At the rev-vdW-DF2 level, splitting of Al(C2H5)3* into Al(C2H5)2* + C2H5* on the mixed aluminum/ruthenium-terminated RuAl(110) surface shows an Al-C bond length in the transition state (breaking bond) of 3.20 angstrom, a magnitude of the imaginary frequency at the transition state in the rigid-slab approximation of 213 cm^-1, a q_Bader(ads) at the TS of 0.22 e and a zero-point energy correction to the forward activation energy of 0.00 eV. According to rev-vdW-DF2, the reaction Al(CH3)Cl* → AlCl* + CH3* on Al-terminated D023-ZrAl3(110) has an Al-C bond length in the transition state (breaking bond) of 2.50 angstrom, a magnitude of the imaginary frequency at the transition state in the rigid-slab approximation of 77 cm^-1, a q_Bader(ads) at the TS of -0.82 e and a zero-point energy correction to the forward activation energy of -0.01 eV. According to rev-vdW-DF2, the decomposition of adsorbed Al(CH3CH(CH2)CH3)F2 to adsorbed AlF2 and CH3CH(CH2)CH3 on aluminum-terminated NiAl(100) has an Al-C bond length in the transition state (breaking bond) of 2.42 angstrom, a magnitude of the imaginary frequency at the transition state in the rigid-slab approximation of 66 cm^-1, a q_Bader(ads) at the TS of -1.30 e and a zero-point energy correction to the forward activation energy of -0.03 eV. According to rev-vdW-DF2, the reaction Al(CH3CH(CH2)CH3)(Cp)* → Al(Cp)* + CH3CH(CH2)CH3* on Al/Cu-terminated θ-CuAl2(101) has an Al-C bond length in the transition state (breaking bond) of 2.41 angstrom, a magnitude of the imaginary frequency at the transition state in the rigid-slab approximation of 87 cm^-1, a q_Bader(ads) at the TS of 0.04 e and a zero-point energy correction to the forward activation energy of -0.01 eV. At the rev-vdW-DF2 level, the reaction Al(hfac)(CH3)* → Al(hfac)* + CH3* on Al/Cu-terminated η2-CuAl(001) (axes b < c < a) (hfac: hexafluoroacetylacetonate) shows an Al-C bond length in the transition state (breaking bond) of 2.78 angstrom, a magnitude of the imaginary frequency at the transition state in the rigid-slab approximation of 55 cm^-1, a q_Bader(ads) at the TS of -1.35 e and a zero-point energy correction to the forward activation energy of -0.04 eV.